Calculated properties

Within r2SCAN with the gap of HSE06, with independent particles, trigonal LN (gap: HSE06, wavelength: 1550, pitch: 697, height: 775) is found to have a film's refractive index n at 1550 nm of 2.17 and a film's extinction coefficient k at 1550 nm of 0.00.